Calculated properties

| Formula | Symmetry | Functional | Result |
|---|---|---|---|
| monoclinic Se$_{4}$Sn$_{5}$ | P2$_{1}$/c | QSGW with the vertex | quasiparticle band gap from QSGW including vertex corrections 0.42 eV; vertex-corrected QSGW direct band gap 0.78 eV |
| Y4Se3 | Cmmm | r2SCAN | net spin moment 0.0 μ_B/atom |